formula  system  theory  remark  result
a-HfO2/O-MoH(C5H5)2* with 6.7 OH nm⁻², formed via O-H* + MoCp2H2 → O-MoH(C5H5)2* + H2  reaction MoH(C5H5)2* + H2 → MoH2(C5H5)2* + H* (with that H on an atom that held the fragment), A = 1.19 nm² per cell  r2SCAN+rVV10  a product has no bond to the surface, and might desorb; one patch of a glass that a learned potential made; other bonds change too  interatomic distance across the newly formed H–O bond in the relaxed product 0.97 Å; interatomic distance across the newly formed Mo–H bond in the relaxed product 1.69 Å
amorphous Ta2O5 with 4.7 OH per nm², carrying the product of O-H* + Ru(cymene)(chd) → O-Ru(cymene)(chd·H)*  reaction Ru(cymene)(chd·H)* + H2 → RuH(cymene)(chd·H)* + H* (with that H on an atom that held the fragment), 1.27 nm² cell  r2SCAN+rVV10  a product has no bond to the surface, and might desorb; one patch of a glass that a learned potential made; other bonds change too; the slab has a lower form  interatomic distance across the newly formed H–O bond in the relaxed product 0.98 Å; interatomic distance across the newly formed Ru–H bond in the relaxed product 1.61 Å
disordered RuO2 layer on Ru(0001), with 3.8 OH per nm² (a model of ruthenium's native oxide)  reaction C3H9Si* + H2O → C3H10OSi + H* at a full inhibitor layer of (dimethylamino)trimethylsilane (bound by SiMe3(NMe2) + H* → SiC3H9* + C2H7N; 2.5 per nm²), 1.57 nm² cell  r2SCAN+rVV10  one patch of a glass that a learned potential made  interatomic distance across the newly formed H–O bond in the relaxed product 0.97 Å
amorphous WO3 with 4.1 OH per nm² (a model of tungsten's native oxide), carrying the product of O-H* + Ru(EtCp)(NC4H4) → O-Ru(EtCp)* + pyrrole  reaction Ru(EtCp)* + H2 → RuH(EtCp)* + H* (with that H on an atom that held the fragment), A = 1.46 nm² per cell  r2SCAN+rVV10  one patch of a glass that a learned potential made; the reference surface relaxed to a lower form  interatomic distance across the newly formed H–O bond in the relaxed product 0.97 Å; interatomic distance across the newly formed Ru–H bond in the relaxed product 1.60 Å
amorphous SiO2 with 4.1 OH per nm², carrying the product of O-H* + CoCp(CO)2 → O-Co(CO)2* + CpH  reaction Co(CO)2* + H2 → CoH(CO)2* + H* (with that H on an atom that held the fragment), 1.45 nm² cell  r2SCAN+rVV10  one patch of a glass that a learned potential made; other bonds change too; the precursor's own reaction is doubtful; the slab has a lower form  interatomic distance across the newly formed H–O bond in the relaxed product 0.98 Å; interatomic distance across the newly formed Co–H bond in the relaxed product 1.52 Å
TiN(111), with a full layer of O in the places of the next N, and H on one O in three, carrying the product of O-H* + MoO2Br2 → O-MoO2Br* + HBr  reaction MoO2Br* + H2 → MoHOBr(OH)*, 0.93 nm² cell  r2SCAN+rVV10  other bonds change too; the reference surface relaxed to a lower form  interatomic distance across the newly formed H–O bond in the relaxed product 0.96 Å; interatomic distance across the newly formed Mo–H bond in the relaxed product 1.69 Å
bare TiSi2 (C54) (001)  reaction C2H5O* → C2H4 + OH* at a full inhibitor layer of ethanol (bound by EtOH → C2H5O* + H*; 5.1 per nm²), A = 1.57 nm² per cell  r2SCAN+rVV10  the slab has a lower form  interatomic distance across the newly formed H–O bond in the relaxed product 0.98 Å
amorphous MoO3 with 4.1 OH per nm² (a model of molybdenum's native oxide), carrying the product of O-H* + Ru(tmm)(CO)3 → O-Ru(CO)3(tmm·H)*  reaction Ru(CO)3(tmm·H)* + H2 → RuH(CO)3(tmm·H)* + H* (with that H on an atom that held the fragment), 1.46 nm² cell  r2SCAN+rVV10  one patch of a glass that a learned potential made; the path was followed in a higher electronic state  interatomic distance across the newly formed H–O bond in the relaxed product 1.02 Å; interatomic distance across the newly formed Ru–H bond in the relaxed product 1.62 Å
amorphous TiO2 with 4.1 OH per nm², carrying the product of O-H* + Mo(cht)(CO)3 → O-Mo(CO)3(cht·H)*  reaction Mo(CO)3(cht·H)* + H2 → MoH(CO)3(cht·H)* + H* (with that H on an atom that held the fragment), 1.46 nm² cell  r2SCAN+rVV10  one patch of a glass that a learned potential made  interatomic distance across the newly formed H–O bond in the relaxed product 0.98 Å; interatomic distance across the newly formed Mo–H bond in the relaxed product 1.82 Å
amorphous Al2O3, 7.2 OH per nm², after the RuCp2 reaction O-H* + RuCp2 → O-Ru(C5H5)* + CpH  reaction Ru(C5H5)* + H2 → RuH(C5H5)* + H* (with that H on an atom that held the fragment), A = 1.11 nm² per cell  r2SCAN+rVV10  one patch of a glass that a learned potential made; the slab has a lower form  interatomic distance across the newly formed H–O bond in the relaxed product 0.97 Å; interatomic distance across the newly formed Ru–H bond in the relaxed product 1.66 Å